DFT results

Task: estimate the DFT-PBEsol result for Ge_Al in HfNb2Al2 (#127) (1 out of 12).
Answer: substitutional energy -1.12 eV

Q: What does DFT-PBEsol give for Pt_Be in BeTe (#216) (1 out of 16) (remark: doubtful)?
A: The substitutional energy is 1.94 eV.

Q: What does DFT (r2SCAN) give for Mn_Al in MoSi2-type Au2Al (1 out of 9) (remark: doubtful: it includes the strain energy of another functional's geometry)?
A: The substitutional energy is 0.07 eV.

Task: estimate the r²SCAN+rVV10 result for W_Ta (site 2 of 2) in HfZrTa2Se8 (#8) (1 out of 4).
Answer: substitutional energy 1.76 eV

Task: estimate the rVV10 result for As_Se (site 8 of 9) in VPt4SSe9 (#156) (1 out of 27) (remark: doubtful: the cells may differ in a second way, such as a distortion that only some of them made, so their differences needn't come from the stated change).
Answer: substitutional energy 0.40 eV

Q: What does PBEsol+SOC give for As_Si (next to 4 C) in Si2C (#119) (1 out of 20)?
A: The substitutional energy is 2.94 eV.

Q: What does SCAN+rVV10 give for Se_As (site 3 of 3) in Al7N2As5 (#8) (1 out of 10) (remark: doubtful: it includes the strain energy of another functional's geometry)?
A: The substitutional energy is -0.28 eV.

Q: What does MS0 give for Mg_Bi in Na2YBiTe4 (#10) (1 out of 4) (remark: doubtful: it includes the strain energy of another functional's geometry)?
A: The substitutional energy is -0.46 eV.

Q: What does WC give for Cu_Pt in PtCoO2 (#166) (1 out of 7) (remark: doubtful: it includes the strain energy of another functional's geometry)?
A: The substitutional energy is 0.22 eV.

Task: estimate the hybrid DFT (HSE06) result for Pb_Ta in trirutile Ta2VO6 (1 out of 8) (remark: not the ground state; doubtful: it includes the strain energy of another functional's geometry).
Answer: substitutional energy 6.25 eV

Q: What does DFT (r2SCAN) give for Cu_Fe (next to 8 Fe) in Fe3Al (#225) (1 out of 24)?
A: The substitutional energy is 0.60 eV.

Task: estimate the DFT-PBEsol result for W_V in Sc3VRu4 (#166) (1 out of 4).
Answer: substitutional energy -0.01 eV

Q: What does DFT (LDA) give for Mn_Cu in CuInSiTe4 (#82) (1 out of 5) (remark: doubtful: it includes the strain energy of another functional's geometry)?
A: The substitutional energy is 1.24 eV.

Q: What does DFT-PBEsol give for Co_Ge in Fe3Ge (#221) (1 out of 8)?
A: The substitutional energy is 0.79 eV.

Task: estimate the r²SCAN+SOC result for Zn_In (11-fold site) in Au7In6Sn2 (#146) (1 out of 12) (remark: doubtful: it includes the strain energy of another functional's geometry).
Answer: substitutional energy -0.02 eV

Q: What does rev-vdW-DF2 give for Lu substituting for La (next to 1 Sn and 5 Te) in La5SnTe4 (I4/m) (1 in 15) (remark: doubtful: it includes the strain energy of another functional's geometry)?
A: The substitutional energy is 0.96 eV.